Calculated properties

zinc-blende GaAs (F-43m), B on Ga's site next to a vacancy of As, charge 0, spin 1/2, about Cs symmetry, nucleus: As with 4 Ga at 2.44 to 2.50 Å, 6.59 Å from the atom with the most spin, mean of 2 alike by r2SCAN on HSE06 geometries (remark: this charge is never the stable one) -> arsenic-75 quadrupolar coupling constant CQ -23.7 MHz, local spin population from Voronoi analysis 0.007 electrons
a shorted capacitor of tetragonal (P4mm) KNbO3 (001) between NbO2-ended SrNbO3(001) electrodes, 17 cation planes thick, ending in KO, cubic perovskite SrNbO3 strained to fit the film, started as one domain, polarity named as it started, planes counted from the interface that the polarization points away from by r2SCAN+rVV10 (remark: not checked against measurements; the film split into two opposed domains, so its polarization and field are only means) -> layer-resolved density of states at EF for cation layer 7 0.0072 per eV per cation, layer-resolved density of states at EF for cation layer 8 0.70 per eV per cation, layer-resolved density of states at EF for cation layer 9 0.011 per eV per cation, layer-resolved density of states at EF for cation layer 10 0.97 per eV per cation, layer-resolved density of states at EF for cation layer 11 0.012 per eV per cation, layer-resolved density of states at EF for cation layer 12 0.79 per eV per cation
gaseous Nb(NEt2)3, name: tris(diethylamido)niobium by binary-encounter-Bethe (BEB) theory on G0W0 levels//ωB97X-D3(BJ) (remark: not checked against measurements) -> σ_max (total electron-impact ionization) 52.0 Å², E(σ_max) for electron-impact ionization 70 eV
lone Al atom adsorbed on Ag(111) with both in-plane lattice constants expanded by 3% by transition-state theory on PBEsol with r2SCAN+rVV10's prefactor (remark: not checked against measurements; the prefactor is assumed, and may be tenfold off) -> Γex per path for adatom exchange with a surface atom at 25 °C 2100 s⁻¹, Γex per path for adatom exchange with a surface atom at 100 °C 140000 s⁻¹, Γex per path for adatom exchange with a surface atom at 250 °C 1.8e+07 s⁻¹, Γex per path for adatom exchange with a surface atom at 400 °C 2.5e+08 s⁻¹
Ti in place of one Ta atom 3.7 Å below the N-terminated ε-TaN(10-11) surface by RPBE on rescaled rev-vdW-DF2 geometries (remark: the same calculation in rev-vdW-DF2 missed its lab check on pure metals) -> E_sub (Ti replacing Ta, solid Ti and Ta as references) -0.99 eV
polar o-HfO₂ co-doped on the cation sublattice with La (9.38%) and V (9.38%), stress-free, Hf₂₆La₃V₃O₆₄ SQS supercell, one configuration by GGA-PBEsol (remark: not checked against measurements; the polar phase is strongly distorted) -> bulk modulus (Voigt–Reuss–Hill average) 112 GPa, Hill average of the shear modulus, μH 59 GPa
CH₃CHCH₂N(CH₃)CH₃* dissociating to CH₃CHCHN(CH₃)CH₃* + H* on Al/Cu-terminated θ-CuAl₂(101) by harmonic transition-state theory on r2SCAN+rVV10//rev-vdW-DF2 (remark: the same calculation in rev-vdW-DF2 missed its lab check on barriers) -> log10 k_fwd (s⁻¹) at 200 °C 4.8, log10 k_fwd (s⁻¹) at 300 °C 6.5, log10 k_fwd (s⁻¹) at 400 °C 7.7, log10 of the reverse rate constant in s⁻¹ at 300 °C, per site at unit coverages 7.2
amorphous multicomponent oxide with In, Ga and Zn cations in a mole ratio of 4:1:1, O atom (bonded to 2 In and 1 Ga at 1.79 to 2.15 Å), non-defective cell, melt-quench realization 6 by LAK on r2SCAN geometries (remark: such values missed their lab check; a learned potential made the glass) -> ¹⁷O quadrupole coupling C_Q (eQV_zz/h) 4.08 MHz
gas-phase ligand exchange Ru(MeCp)2 + AlCl3 → Ru(MeCp)Cl + Al(MeCp)Cl2 by PW6B95-D3(BJ)//ωB97X-D3(BJ) (remark: not checked against measurements) -> relative enthalpy ΔH of the singlet TS in step 1 of 2 at 298 K (separated reactants as zero) 42.0 kJ/mol
reaction Rh(acac)(cod)* → Rh(cyclo[CH2CH2CHCHCH2CHCHCH])(acac)* + H* on Rh(111) precovered with 11.4 Al per nm², 1.57 nm² cell, acac: acetylacetonate, cod: 1,5-cyclooctadiene by optB88-vdW//rev-vdW-DF2 (remark: the same calculation in rev-vdW-DF2 missed its lab check on clean surfaces' barriers; the layer has a lower arrangement that the search missed; the search may have missed a lower arrangement of the layer; it binds differently on the clean surface) -> ETS(covered) − ETS(clean), both relative to the gas phase -1.14 eV
atomic P on the Pt(111) surface, 2.1 P atoms/nm², most stable site by r2SCAN+rVV10 on rescaled rev-vdW-DF2 geometries (remark: the same calculation in rev-vdW-DF2 missed its lab check on pure metals) -> P chemisorption energy (gas ref. PH₃ − 3/2 H₂, exothermic negative) -2.49 eV
O-deficient site (V_O) with added H close to the a-La₂O₃/a-SiO₂ interface, z = 6.1 Å into amorphous La₂O₃, with z = 0 at interface 1 by HSE (remark: one site in one model; a nearby site is lower; a lower state of another sort isn't counted; a lower structure may be missing; the passivant doesn't stay bonded at the defect; binding against interstitial H probably comes from the glass's unlike sites, not an attraction; its depth differs with its charge; includes a wider rearrangement of the stack; not checked against measurements) -> EB, positive when bound, relative to interstitial H 5.5 Å deep in amorphous La₂O₃, EF at the centre of the amorphous La₂O₃ gap 0.33 eV
the gas-phase protolysis Ti(CH3)2Cp2 + N2H4 → Ti(NH2NH)(CH3)Cp2 + CH4 by r2SCAN-D4//ωB97X-D3(BJ) (remark: the same calculation in ωB97M-V missed its lab check on transition metals' reaction enthalpies) -> reaction enthalpy ΔHr (298 K) -118.2 kJ/mol
amorphous SiO₂ (4.1 F nm⁻²), etch step (*O)SiF3 + Cl2(g) → *OCl + SiClF3(g) (Cl2 breaking the last Si-O back bond; once the site has reacted with 2 HF), four-coordinate silicon site, initial bond distances 1.56, 1.57 and 1.57 Å to fluorine and 1.60 Å to oxygen, 1.45 nm² cell by HSE06-D3(BJ)//r2SCAN+rVV10 (remark: not checked against measurements; one patch of a glass that a learned potential made; one site of one small amorphous model; the surface is metastable, as it has a lower form) -> ΔE_ads before reaction (negative if bound) -0.22 eV, energy of the separated products relative to the separated reactants 1.81 eV, best-site net reaction energy including product desorption, relative to the separated reactants 1.44 eV, reaction energy from the separated reactants to the adsorbed products, before desorption 1.51 eV
hydroxyl-covered monoclinic HfO₂(-111) with OH densities of 2.3 nm⁻² (terminal) and 2.3 nm⁻² (bridging), surface Hf atom (bonded to 6 O, and to Cl of the adsorbate; 1.9 Å below the adsorbate-free surface's top heavy atom; one of 2 alike) beside intact adsorbed PCl3, adsorbate coverage of 0.76 per nm² by r2SCAN+rVV10 (remark: at best metastable, as a reacted form is lower) -> d_min(Hf–O) 1.99 angstrom, maximum bond distance r_max(Hf–O) 2.25 angstrom, Hf(surface)-Cl(adsorbate) bond distance 2.94 angstrom
rutile SnO₂ (P4₂/mnm), Bi_Sn center, total spin moment of 0 μB in the +1 charge state and 1 μB in the 0 charge state by HSE (remark: such energies were too low in their lab check) -> E_opt (vertical), electron photoionization to the conduction band from charge 0 1.45 eV, Eem^vert (h⁺ capture, initial q = 0) 1.41 eV
shorted capacitor of polar (Pca21) Hf0.5Zr0.5O2 (001) on Ti-ended TiN(111) and under Ta(110), 8 cation planes thick, ordered alloy, rock-salt TiN and bcc Ta strained to fit the film, abrupt single-domain model, polarization counted from cubic fluorite, polarized toward the top interface, at the interface that the polarization points away from by r2SCAN+rVV10 (remark: not checked against measurements) -> out-of-plane separation Δz between the film's outermost cations and the electrode's terminating plane 2.80 angstrom, buckling Δz of the first electrode plane 0.15 angstrom, σ_Bader (electrode half next to the interface) 6.23 e/nm², mean Bader charge q_Bader of the film's outermost O -1.40 e, signed distance from the film's outermost cation plane to its outermost oxygen atom (outward positive) 1.69 angstrom
the reaction Ir(Me-amd)(CO)2* → Ir(CO)2* + Me-amd* on Ir(111) precovered with 5.6 NH per nm², 1.61 nm² cell, Me-amd: N,N'-dimethylacetamidinate by harmonic transition-state theory on optB88-vdW//rev-vdW-DF2 (remark: the same calculation in rev-vdW-DF2 missed its lab check on clean surfaces' barriers; the layer has a lower arrangement that the search missed; the layer rearranges into a higher form than its reference, and a lower one may exist; the search may have missed a lower arrangement of the layer; may be too fast, as any rise to the separated fragments isn't counted) -> log10 k_fwd (s⁻¹) at 200 °C 9.9, log10 k_fwd (s⁻¹) at 300 °C 10.6, log10 k_fwd (s⁻¹) at 400 °C 11.1, log₁₀ of the reaction probability per gas-surface collision at 300 °C, without blocking by the layer 0.0
reaction Al(N(CH₃)₂)2(EtCp)* → Al(N(CH₃)₂)2* + (EtCp)* on Al-terminated NiAl(100) by harmonic transition-state theory on r2SCAN+rVV10//rev-vdW-DF2 (remark: the same calculation in rev-vdW-DF2 missed its lab check on barriers; an adsorbate's ring lies on the surface, and has nearly left its metal; the barrier may be far too high, as the path may not begin at the reactant's lowest pose; an earlier saddle may be higher; no saddle was found on the path) -> log10 k_fwd (s⁻¹) at 200 °C 11.4, log10 k_fwd (s⁻¹) at 300 °C 12.3, log10 k_fwd (s⁻¹) at 400 °C 13.0
C replacing Si at the coincidence heterointerface of the tetragonal polymorph of MoSi₂, (110) face, and the Ta-terminated (0001) face of WC-prototype TaN, areal solute density 1/0.71 nm⁻², commensurate 4:9 surface cells, θ = 0.1°, ε(TaN) = 2.8%, 2.5% by GGA-PBEsol (remark: the same calculation in r2SCAN missed its lab check; an idealized interface, with no sites tried inside the TaN; the conductor would break within itself first) -> solute-induced change in the work of separation per solute atom in the Rice-Wang model, solute on the TaN side after fracture (negative = embrittling) -0.37 eV
breakdown of adsorbed Al(CH₃CH(CH₂)CH₃)2Cl into surface-bound Al(CH₃CH(CH₂)CH₃)Cl and CH₃CH(CH₂)CH₃ fragments on the aluminum-terminated (10-11) face of Ni₂Al₃ by harmonic transition-state theory on rev-vdW-DF2 (remark: this method missed its lab check on barriers) -> log10 k_fwd (s⁻¹) at 200 °C 8.2, log10 k_fwd (s⁻¹) at 300 °C 9.0, log10 k_fwd (s⁻¹) at 400 °C 9.5, log10 of the reverse rate constant in s⁻¹ at 300 °C, per site at unit coverages 5.5, log10 of the probability of reaction per surface impingement from the gas at 300 °C 0.0
α-quartz GeO₂, Mg_Ge center, q = +1, S = 3/2, approximately C2 symmetry by HSE (remark: a lower, rearranged state exists; the ground state is unsure) -> total net spin on germanium atoms -0.04 electrons, total net spin on magnesium atoms -0.01 electrons, total net spin on oxygen atoms 3.06 electrons
amorphous indium-zinc oxide (1:3 In:Zn), O atom (bonded to 4 Zn; 2.63 Å from the defect) at an O vacancy holding one H (charge -1; as H on metal; the missing O was bonded to 1 In and 3 Zn; nearest metals In at 1.7 Å, Zn at 1.9 Å, Zn at 2.0 Å, Zn at 2.2 Å and Zn at 3.1 Å) by r²SCAN (remark: such values missed their lab check; a learned potential made the glass; it may ionize in a larger cell; metals trap two of the electrons, and in HSE06 such forms are almost never as stable as charge +1) -> ¹⁷O quadrupole coupling C_Q (eQV_zz/h) -2.53 MHz, asymmetry parameter of the nuclear quadrupole interaction 0.59
C54-TiSi₂(111) surface step SiH₂Cl₂(a) → SiH₂Cl(a) + Cl(a) (Si-terminated, 3.7 N(CH₃)₂/nm² preadsorbed), surface cell area 1.36 nm² by harmonic transition-state theory on r2SCAN+rVV10//rev-vdW-DF2 (remark: the same calculation in rev-vdW-DF2 missed its lab check on clean surfaces' barriers; the layer rearranges into a higher form than its reference, and a lower one may exist; any barrier to entering the layer is left out) -> log₁₀ of the reaction probability per gas-surface collision at 300 °C, without blocking by the layer -11.0
third intermediate in the aqueous oxidation of the Si-Si bond of SiF3-SiF3 (a cluster model of silicon) by peracetic acid, 3 further explicit waters, etchant at 1 mol/L, multistep oxidation; at this point: with the bond whole by B3LYP-D4/C-PCM -> Si–Si distance to the leaving group 2.363 angstrom
ordered Hf₀.₅Zr₀.₅O₂ (Pc), (W_Hf–Hᵢ) defect complex, net magnetization 2 μB (q = +1), 1 μB (q = 0), metastable geometry for q = +1 by r²SCAN (remark: a lower electronic state was found; one vibration describes it poorly; the host also self-traps holes; from an extrapolated curve; such barriers missed their lab check, and real ones can be far lower) -> nonradiative hole capture barrier in the Marcus approximation, charge state 0 before capture 0.00 eV
amorphous InGaZnO4 with 6.9 OH per nm², band of the O-H stretch of hydrogen-bonded OH bonded to Ga and In (one mode per cell) at the reacting site before the step O-H* + O-MoO2Cl* → (O)2MoO2* + HCl (earlier: MoO2Cl2 binds at O-H and loses Cl as HCl), 1.2 nm² cell by GGA-PBEsol (remark: not checked against measurements; one small patch, and a learned potential made the glass; rough, from few k-points) -> in-plane infrared intensity Ix + Iy per cell 2100 km/mol
amorphous gallium-zinc oxide (5:1 Ga:Zn), Ga atom (bonded to 4 O; 2.63 Å from the defect) at interstitial H (charge -1; as a hydroxyl; nearest metals Ga at 2.4 Å, Ga at 2.5 Å, Ga at 2.6 Å, Ga at 3.1 Å and Ga at 3.2 Å) by r²SCAN (remark: not checked against measurements; a learned potential made the glass; metals trap two of the electrons; includes a lasting rearrangement of the glass; without the cell's charged background, about 0.2 eV higher per unit of positive charge; with the core hole its sign may differ) -> initial-state gallium 1s core-electron binding energy minus its mean value in the film without defects 0.18 eV, initial-state contribution to the Ga 1s binding energy shift, referenced to the same atom with no defect present 0.14 eV
hydroxylated monoclinic ZrO₂(001) slab with 7.5 bridging OH per square nanometre, etch step *Zr + *OH + HCl(g) + H2O(g) → *Zr-Cl + H2O(g) + H2O(g) (HCl turning OH into H2O, with H2O as the proton's relay), 1.07 nm² surface cell by RPBE//r2SCAN+rVV10 (remark: not checked against measurements; a better way to the gas may need less) -> E(both gaseous products desorbed) − E(both adsorbed) 0.65 eV
BN (F-43m), Mg on B's site next to a vacancy of N, charge -1, spin 1/2, about Cs symmetry, nucleus: N with 4 B at 1.54 to 1.58 Å, 1.54 Å from the atom with the most spin, mean of 2 alike by HSE -> ¹⁴N Fermi contact hyperfine constant 6.54 MHz, dipolar hyperfine coupling T of ¹⁴N (A∥ = A_iso + 2T) 1.77 MHz, e²Qq/h (¹⁴N) 0.19 MHz, nuclear quadrupole coupling asymmetry η 0.51, local spin population from Voronoi analysis 0.029 electrons, PAW-sphere s spin population of the atom 0.002 electrons
4H-SiC (P6₃mc), (C_Si–P_Si) defect complex, kk configuration on Si sites, total magnetic moment 1 μ_B for q = 0 and 0 μ_B for q = -1 by DD-r2SCAN + one-dimensional multiphonon theory with HSE06 coupling (remark: one charge is never the lowest (negative U); such values missed their lab check badly, and real capture can be far faster) -> electron-capture cross section of the 0 charge state at room temperature, direct multiphonon process 7e-15 cm²
gas-phase reaction [LaMe3]2 → 2 LaMe3 by a collision-limit estimate on PBE0-D3(BJ) (remark: not checked against measurements) -> log10 of the upper-bound first-order rate constant (s⁻¹) in the high-pressure limit at 200 °C -4.6, log10 of the upper-bound first-order rate constant (s⁻¹) in the high-pressure limit at 300 °C -0.4, log10 of the upper-bound first-order rate constant (s⁻¹) in the high-pressure limit at 400 °C 2.5